Calculated properties

Calculations on Zr3CN (space group R3m) with SCAN yield a density of states N(E) averaged over approximately EF ± 0.2 eV of 0.646 states/eV per atom.

With vdW-DF-cx, we obtain for T2-V5B2Si (uniaxially strained by +3% along [110]) a density of states N(E) averaged over approximately EF ± 0.4 eV of 0.488 states/eV per atom.

Calculations on orthorhombic InGaSeTe (space group Ima2, no. 46) (biaxial ε∥ = -2.4%, (001) plane) with DFT-r2SCAN yield a first-shell Te bond distance (max.) of 2.819 Å and a lattice strain Δd/d0 of the (001) planes of 3.030 %.

Calculations on tetragonal ZnVO2S (space group P4/mmm, no. 123) with DFT-PBE yield a ρ of 4.370 g/cm³, an average nearest-neighbor distance ⟨dNN⟩ of 2.125 Å, a cell length a of 3.647 Å, a lattice constant c of 5.153 Å and an average Zn-site bond length (4 nearest neighbors) of 2.579 Å.